Calculated properties

orthorhombic CdPdCa [Pnma] by r²SCAN → magnitude of e²qQ/h at the Pd site 86.1 MHz, highest Pd NQR frequency 23.3 MHz, EFG V_zz (Cd) -4.32 ×10²¹ V/m², Cd-site field-gradient asymmetry parameter 0.04